Q: What does r2SCAN+rVV10 give for C20H20CdN2O8 in #2?
A: The energy above hull is 189 meV/atom, the cohesive energy is 4.96 eV/atom and the density is 1.88 g/cm³.

Task: estimate the DFT-r2SCAN result for Co9MnTi2 in #160.
Answer: states at the Fermi level per eV per atom of its element (Ti 3d) 0.49, states at the Fermi level per eV per atom of its element (Mn 3d) 0.51 and states at the Fermi level per eV per atom of its element (Co 3d) 0.53

Task: estimate the DFT-r2SCAN result for GaInLa in #156.
Answer: bulk modulus 61 GPa

Q: What does DFT-r2SCAN give for Cs3TcH8 in I-42m?
A: The energy of formation is -0.29 eV per atom.